- N-covered Al(110) at a coverage of 13.3 N atoms/nm², starting from the clean surface, lateral cell area of 0.90 nm²: RPBE//r2SCAN+rVV10 (remark: a rebuilt layer, which a real surface needn't reach; r2SCAN+rVV10 missed its lab check on level shifts) Φ 3.11 eV, modification-induced work function change, ΔΦ -0.91 eV
- Mo in Im-3m, free-standing 2.9 nm thick (110) film, 13 atomic layers, with 7.1 N atoms/nm² adsorbed in an ordered layer on the top face: r2SCAN (remark: this method missed its lab check on elements' work functions) average work function of the top and bottom surfaces 5.07 eV
- Au grown pseudomorphically on clean TiN(111) with Ti termination, 2 atomic layers: r2SCAN+rVV10 (remark: the slab's magnetism may be an artefact) WF 4.96 eV, d_min between first-ML atoms and substrate Ti 2.76 Å, first-layer Bader charge per atom -0.56 e, absolute Hirshfeld spin moment per atom of the top layer 0.00 μ_B, d-band center (εd) of the topmost layer relative to EF -3.57 eV
- C₆H₆(ads) on Ru(10-11), simulation cell of 1.59 nm² in the surface plane: rev-vdW-DF2 (remark: a forced packing, past saturation) work function Φ at 3.2 nm⁻² 3.59 eV, mean atoms-in-molecules (Bader) net charge per adsorbate at 3.2 per square nanometre -0.54 e
- an adlayer of Cp on W(110), 1.78 nm² cell: rev-vdW-DF2 work function Φ at 0.6 nm⁻² 4.59 eV, mean atoms-in-molecules (Bader) net charge per adsorbate at 0.6 per square nanometre -0.98 e, work function Φ at 1.1 nm⁻² 4.13 eV, mean atoms-in-molecules (Bader) net charge per adsorbate at 1.1 per square nanometre -1.07 e, work function Φ at 1.7 nm⁻² 3.84 eV, mean atoms-in-molecules (Bader) net charge per adsorbate at 1.7 per square nanometre -1.12 e
- RuAl in Pm-3m, free-standing wire, 1.56 nm across and running along [111],, modeled as a periodic Al₃₇Ru₃₇ cell of 74 atoms: r2SCAN (remark: this method missed its lab check on elements' work functions; magnetic here, unlike the bulk, perhaps spuriously) work function Φ 4.67 eV
- Rh lattice-matched in-plane to an Ta(100) substrate, 2 atomic layers: r2SCAN+rVV10 WF 4.70 eV, d_min between first-ML atoms and substrate Ta 2.70 Å, first-layer Bader charge per atom -0.65 e, absolute Hirshfeld spin moment per atom of the top layer 0.00 μ_B, d-band center (εd) of the topmost layer relative to EF -1.62 eV
- NiAl in Pm-3m, free-standing 1.07 nm thick (111) film, 13 atomic layers, both faces Al-terminated, with 7.1 O atoms/nm² adsorbed in an ordered layer on the top face: r2SCAN (remark: this method missed its lab check on elements' work functions) average work function of the top and bottom surfaces 4.04 eV
- F/NiSi(010) (coverage 10.6 atoms nm⁻², clean starting surface, Pnma cell with b shortest), lateral cell area of 1.13 nm²: r2SCAN+rVV10 (remark: a rebuilt layer, which a real surface needn't reach; the starting surface has a lower form) Φ 6.41 eV, modification-induced work function change, ΔΦ 1.62 eV
- Rh in Fm-3m, free-standing wire, 0.63 nm across and running along [110],, periodic cell containing 6 atoms: RPBE on rescaled r2SCAN geometries (remark: this method missed its lab check on elements' work functions) work function Φ 4.49 eV
- CH₃O(ads) on Cu(111), simulation cell of 0.9 nm² in the surface plane: rev-vdW-DF2 work function Φ at 1.1 nm⁻² 4.55 eV, mean atoms-in-molecules (Bader) net charge per adsorbate at 1.1 per square nanometre -0.56 e, work function Φ at 3.3 nm⁻² 3.91 eV, mean atoms-in-molecules (Bader) net charge per adsorbate at 3.3 per square nanometre -0.58 e, work function Φ at 4.4 nm⁻² 3.68 eV, mean atoms-in-molecules (Bader) net charge per adsorbate at 4.4 per square nanometre -0.58 e
- an adlayer of CN on Ir(211), 1.09 nm² cell: rev-vdW-DF2 work function Φ at 9.1 nm⁻² 7.93 eV, mean atoms-in-molecules (Bader) net charge per adsorbate at 9.1 per square nanometre -0.47 e, work function Φ at 11.0 nm⁻² 8.53 eV, mean atoms-in-molecules (Bader) net charge per adsorbate at 11.0 per square nanometre -0.37 e